Q: What does HSE06 give for rhombohedral Ca3HgBr8 (space group #166)?
A: The theoretical layer band gap is 3.30 eV.

Task: estimate the HSE06 result for an aluminum–yttrium defect pair (Al_Ti–Y_Ti) in anatase (TiO2) (remark: the host may rearrange around Al_Ti–Y_Ti(+1); a lower state of Al_Ti–Y_Ti(+1) may be missing; shallow levels aren't counted).
Answer: highest stable charge 1 e

Q: What does r2SCAN+rVV10 with HSE06 band edges give for a phosphorus dopant on a sulfur site (P_S) in hexagonal ZrS2 (space group #186) (2b site (1/3, 2/3, 0.38))?
A: The transition level above valence band (+1/0) is 0.37 eV, the transition level below conduction band (+1/0) is 1.41 eV, the transition level above valence band (0/-1) is 0.62 eV and the transition level below conduction band (0/-1) is 1.17 eV.

Q: What does HSE06 give for a bromine dopant on a selenium site (Br_Se) in monoclinic As2Se3 (crystallographic site 4e, x/a = 0.13, y/b = 0.62, z/c = 0.6)?
A: The transition level above valence band (+1/0) is 1.13 eV, the transition level below conduction band (+1/0) is 0.94 eV, the transition level above valence band (0/-1) is 1.68 eV and the transition level below conduction band (0/-1) is 0.39 eV.

Q: What does HSE06 give for a tungsten–vacancy defect pair (W_In–Va_In) in monoclinic InGaZnO4 (space group #10) (ordered mixed crystal) (remark: the host may rearrange around v_In(0))?
A: The binding energy (positive if they attract) (between neutral defects) is 7.13 eV.

Task: estimate the HSE06 result for a selenium dopant on a phosphorus site (Se_P) in orthorhombic CdAsP (space group #24).
Answer: transition level above valence band (+1/0) 1.13 eV and transition level below conduction band (+1/0) 0.01 eV

Task: estimate the HSE06 result for a trigonal SrAlSiH(11-20) slab (space group #156) (outermost layer SrAlSiH, subsurface SrAlSiH, from the bulk band edges).
Answer: electron affinity 3.14 eV

Q: What does r²SCAN give for a tetragonal PtCu2Zn(1 0 0) slab (space group #123) (outermost layer PtCu, subsurface CuZn and, on the other side, outermost layer CuZn, subsurface PtCu)?
A: The mean surface energy is 1.86 J/m² and the mean tensile surface stress averaged over directions is 1.7 N/m.

Task: estimate the r2SCAN with HSE06 band edges result for an antimony dopant on a germanium site (Sb_Ge) in argyrodite (Ag8GeS6) (in the growth regime where the defect forms most readily).
Answer: formation energy with Fermi level in mid gap 0.29 eV

Task: estimate the HSE06 result for a monoclinic ZnB2O4(1 1 0) slab (space group #15) (outermost layer O, subsurface B, from the bulk band edges).
Answer: ionization potential 8.69 eV

Q: What does r2SCAN with HSE06 band edges give for a lanthanum dopant on a barium site (La_Ba) in cubic Ba2GaNbO6 (space group #225) (remark: further charges may be stable)?
A: The unpaired electrons (charge +1) is 0.00 and the unpaired electrons (charge 0) is 1.

Q: What does r2SCAN with HSE06 band edges give for a nitrogen dopant on a sulfur site (N_S) in monoclinic BiCdS2Br (space group #12) (Wyckoff position 4i (0.08, 0, 0.76)) (remark: further charges may be stable)?
A: The transition level above valence band (0/-1) is 0.33 eV and the transition level below conduction band (0/-1) is 2.25 eV.

Task: estimate the r²SCAN result for Al_i migration in GeO2 (rutile, 3+ charge state) (remark: this method missed its lab check).
Answer: migration barrier (along [0 0 1]) 0.55 eV

Q: What does PBE0 give for a carbon–silicon defect pair (C_N–Si_N) in β-Si3N4 (remark: the host may rearrange around C_N–Si_N(+2))?
A: The metastable transition level above valence band (+3/+2) is 0.41 eV and the metastable transition level above valence band (+2/+1) is 1.28 eV.

Task: estimate the r2SCAN+rVV10 result for MgWO3(TeO3) (space group R3).
Answer: nearest neighbours (W–O) 1.77 Å, nearest neighbours (Te–O) 1.92 Å and nearest neighbours (Mg–O) 2.04 Å

Q: What does r²SCAN give for the (103) surface of SrGeOSe2 (space group P212121) (ending in SrO (out of SrO2Se) over Se, Se, OSe (out of SrO2Se) and GeSe, from the bulk band edges)?
A: The electron affinity is 3.21 eV.